{"formula": "C_Si near the interface of SiO2 with the polar (0001) and (000-1) faces of 4H-SiC", "case": "0.9 Å into the amorphous SiO2 from interface 2, the C face, (000-1), of 4H-SiC against SiO2, at a site bonded to 1 C + 3 O", "xc": "DFT-r2SCAN", "remark": "one site in one model; one charge is only metastable; the same calculation in HSE06 missed its lab check", "thermodynamic transition level ε(0/-1) relative to the 4H-SiC valence band maximum [eV]": 4.48, "thermodynamic transition level ε(0/-2) relative to the 4H-SiC valence band maximum [eV]": 3.95, "thermodynamic transition level ε(-1/-2) relative to the 4H-SiC valence band maximum [eV]": 3.42}